First-principles data

## tetragonal S2SiZr2 (P4/nmm, No. 129)
r2SCAN meta-GGA results
ΔH_f: -1.50 eV per atom

## monoclinic Ca2Hf3O8 (C2/m, No. 12)
PBE0 results
ΔH_f: -3.48 eV per atom

## cubic GeRh2 (Fm-3m, No. 225)
DFT (PBEsol) results
ΔH_f: -0.36 eV per atom

## Zr5N4 (I4/m)
r2SCAN meta-GGA results
ΔH_f: -1.76 eV per atom